Calculated properties

BaIrSi (P213), (110) surface by DFT (r2SCAN) (remark: on (110), next to Ba, Ir and Si, at a higher saddle than the lowest, with the bond at 1.54 Å) => transition-state energy E<sub>TS</sub> for dissociative adsorption of N<sub>2</sub> (r²SCAN) 1.374 eV
triclinic Ba<sub>3</sub>SrSb<sub>2</sub>O<sub>9</sub>(101) slab (P-1, #2) by DFT (r2SCAN) (remark: perhaps lowered by a distortion) => surface energy per unit area 1.03 J/m^2
tetragonal Ba<sub>2</sub>TiSi<sub>2</sub>O<sub>8</sub> (P4bm, #100) by DFT (r2SCAN) => magnetic moment per atom 0.00 μ_B/atom
tetragonal Ti<sub>2</sub>AuAl(101) slab (I4/mmm, #139) by DFT (r2SCAN) => surface energy per unit area 2.01 J/m^2